Calculated properties

the reaction Al(Me-amd)I* → Al(Me-amd)* + I* on Al/Co-terminated CoAl(110) (Me-amd: N,N'-dimethylacetamidinate) was studied in harmonic transition-state theory on RPBE//rev-vdW-DF2 (remark: a bond is so stretched that an adsorbate may be little more than its pieces), where its lg(k_fwd/s⁻¹) at 200 °C equals 10.9, its lg(k_fwd/s⁻¹) at 300 °C equals 11.2 and its lg(k_fwd/s⁻¹) at 400 °C equals 11.3.
CF3CO(a) → CF3(a) + CO(a) on the rhodium (111) surface was studied in harmonic transition-state theory on optB88-vdW//rev-vdW-DF2 (remark: the same calculation in rev-vdW-DF2 missed its lab check on barriers), where its lg(k_fwd/s⁻¹) at 200 °C equals -0.9, its lg(k_fwd/s⁻¹) at 300 °C equals 1.6, its lg(k_fwd/s⁻¹) at 400 °C equals 3.4 and its log10 kb (s⁻¹ per site, unit coverages) at 300 °C equals -7.7.
CH2NH2* ⟶ CHNH2* + H* at the Ni-terminated (100) facet of δ-phase Ni2Si (lattice constants b < a < c) was studied in harmonic transition-state theory on r2SCAN+rVV10//rev-vdW-DF2 (remark: the same calculation in rev-vdW-DF2 missed its lab check on barriers), where its lg(k_fwd/s⁻¹) at 200 °C equals 6.1, its lg(k_fwd/s⁻¹) at 300 °C equals 7.3, its lg(k_fwd/s⁻¹) at 400 °C equals 8.2 and its log10 kb (s⁻¹ per site, unit coverages) at 300 °C equals 9.2.
the reaction SiHSiH* → 2 SiH* on Ru(10-11) was studied in harmonic transition-state theory on optB88-vdW//rev-vdW-DF2 (remark: the same calculation in rev-vdW-DF2 missed its lab check on barriers; an adsorbate has partly split), where its lg(k_fwd/s⁻¹) at 200 °C equals 5.5, its lg(k_fwd/s⁻¹) at 300 °C equals 6.8 and its lg(k_fwd/s⁻¹) at 400 °C equals 7.7.
Within harmonic transition-state theory on RPBE//rev-vdW-DF2, the reaction CoCp(CO)2* → Co(cyclo[CCHCHCHCH])(CO)2* + H* on Co/Si-terminated CoSi(100) is found to have a lg(k_fwd/s⁻¹) at 200 °C of 10.4, a lg(k_fwd/s⁻¹) at 300 °C of 10.8, a lg(k_fwd/s⁻¹) at 400 °C of 11.1, a log10 kb (s⁻¹ per site, unit coverages) at 300 °C of 9.1 and a log10 of the reaction probability per incident gas molecule at 300 °C of -1.1.
the reaction Mo(C6H6)2* + O* → Mo(cyclo[CCHCHCHCHCH])(C6H6)* + OH* on Mo(110) precovered with 9.1 O per nm² (1.75 nm² cell) was studied in harmonic transition-state theory on rev-vdW-DF2 (remark: this method missed its lab check on clean surfaces' barriers; the barrier may be far too high, as the path may not begin at the reactant's lowest pose; may be too fast, as any rise to the separated fragments isn't counted), where its log10 k_fwd (s⁻¹ per site, unit coverages) at 200 °C equals -5.0, its log10 k_fwd (s⁻¹ per site, unit coverages) at 300 °C equals -1.9 and its log10 k_fwd (s⁻¹ per site, unit coverages) at 400 °C equals 0.4.
Within harmonic transition-state theory on RPBE//rev-vdW-DF2, the decomposition IrI2* → IrI* + I* over Si-terminated IrSi(011), indexed with b < a < c is found to have a lg(k_fwd/s⁻¹) at 200 °C of 10.1, a lg(k_fwd/s⁻¹) at 300 °C of 10.5, a lg(k_fwd/s⁻¹) at 400 °C of 10.7 and a log10 kb (s⁻¹ per site, unit coverages) at 300 °C of 9.5.
the surface reaction SiHI3_ads → SiHI2_ads + I_ads on NiSi(111), Ni/Si termination was studied in harmonic transition-state theory on optB88-vdW//rev-vdW-DF2 (remark: the same calculation in rev-vdW-DF2 missed its lab check on barriers; the saddle is mainly another motion than the bond's breaking; further bonds break past the saddle), where its lg(k_fwd/s⁻¹) at 200 °C equals 11.3, its lg(k_fwd/s⁻¹) at 300 °C equals 11.5, its lg(k_fwd/s⁻¹) at 400 °C equals 11.7, its log10 kb (s⁻¹ per site, unit coverages) at 300 °C equals -2.1 and its log10 of the reaction probability per incident gas molecule at 300 °C equals 0.0.
Within harmonic transition-state theory on r2SCAN+rVV10//rev-vdW-DF2, Mo(NH2)Br4_ads → MoBr4_ads + NH2_ads on Mo2N(001) (β phase, Mo/N surface termination) (remark: the same calculation in rev-vdW-DF2 missed its lab check on barriers; may include the slab's own magnetism) is found to have a lg(k_fwd/s⁻¹) at 200 °C of 1.4, a lg(k_fwd/s⁻¹) at 300 °C of 3.4, a lg(k_fwd/s⁻¹) at 400 °C of 4.8 and a log10 kb (s⁻¹ per site, unit coverages) at 300 °C of -1.4.
the conversion of Ta(NH3)Cl2* to Ta(HCl)(NH2)Cl* on N-terminated ε-TaN(10-11) was studied in harmonic transition-state theory on rev-vdW-DF2 (remark: this method missed its lab check on barriers; further bonds break past the saddle), where its lg(k_fwd/s⁻¹) at 200 °C equals -5.8, its lg(k_fwd/s⁻¹) at 300 °C equals -2.5, its lg(k_fwd/s⁻¹) at 400 °C equals -0.2 and its decadic logarithm of the backward rate coefficient in s⁻¹ at 300 °C equals 6.9.
Within harmonic transition-state theory on rev-vdW-DF2, the reaction Al(C2H5)(acac)* → Al(acac)* + C2H5* on Al/Ni-terminated NiAl(110) (acac: acetylacetonate) (remark: this method missed its lab check on barriers) is found to have a lg(k_fwd/s⁻¹) at 200 °C of 3.5, a lg(k_fwd/s⁻¹) at 300 °C of 5.0, a lg(k_fwd/s⁻¹) at 400 °C of 6.1 and a log10 kb (s⁻¹ per site, unit coverages) at 300 °C of 10.1.
*ScHCl2 + *H → *ScCl2 + *H2 on the mixed Al/Sc-terminated Al3Sc(111) surface was studied in harmonic transition-state theory on rev-vdW-DF2 (remark: this method missed its lab check on barriers; the saddle is only one stage's, and another may be higher; DFT didn't follow the whole path), where its log10 k_fwd (s⁻¹ per site, unit coverages) at 200 °C equals 4.2, its log10 k_fwd (s⁻¹ per site, unit coverages) at 300 °C equals 5.8, its log10 k_fwd (s⁻¹ per site, unit coverages) at 400 °C equals 7.0 and its log10 kb (s⁻¹ per site, unit coverages) at 300 °C equals 9.6.